According to PBEsol on r²SCAN+rVV10 geometries, a slab model of the monoclinic HfO2 (100) surface (P21/c, free-standing, 6 cation layers) (H2O coverage of 2 per 27 Å² on each side) (remark: the same calculation in r2SCAN+rVV10 missed its lab check) has a surface formation energy (mean of both faces, relative to the crystal and free H2O at 0 K) of -0.2 J/m2 and a ΔE_ads per H2O vs. the bare slab (exothermic if negative) of -1.734 eV.